pristine TiN(100), MoO2Cl2 adsorbed on a full inhibitor layer of CF3COOH (bound by CF3COOH → C2O2F3* + ½ H2; 5.6 per nm²), in-plane cell area 1.78 nm², pressure of the gas 10 Pa
functional: transition-state theory on optB88-vdW//r2SCAN+rVV10
remark: not checked against measurements; with estimated vibrations
base-10 logarithm of the equilibrium fractional coverage of the intact adsorbate at 400 °C, without reactions: -10.7

bare Ru(0001), AlCl3 adsorbed on a full inhibitor layer of butanethiol (bound by BuSH → C4H9S* + ½ H2; 5.7 per nm²), less one molecule per cell,, 1.57 nm² cell, gas at 10 Pa
functional: transition-state theory on rev-vdW-DF2//r2SCAN+rVV10
remark: not checked against measurements; with estimated vibrations
base-10 logarithm of the equilibrium fractional coverage of the intact adsorbate at 250 °C, without reactions: 0.0

clean cobalt (0001) surface, tetrakis(dimethylamido)hafnium adsorbed on a full inhibitor layer of acetic acid (bound by AcOH → C2H3O2* + ½ H2; 6.8 per nm²), less one molecule per cell,, in-plane cell area 1.47 nm², pressure of the gas 10 Pa
functional: transition-state theory on rev-vdW-DF2//r2SCAN+rVV10
remark: not checked against measurements; the inhibitors move aside, over an unknown barrier; with estimated vibrations
base-10 logarithm of the equilibrium fractional coverage of the intact adsorbate at 250 °C, without reactions: -9.1

amorphous Al2O3 with 7.2 OH per nm², diethylzinc adsorbed, 1.11 nm² cell, gas at 10 Pa
functional: transition-state theory on r2SCAN+rVV10
remark: not checked against measurements; one patch of a glass that a learned potential made; the slab has a lower form
base-10 logarithm of the equilibrium fractional coverage of the intact adsorbate at 250 °C, without reactions: -3.1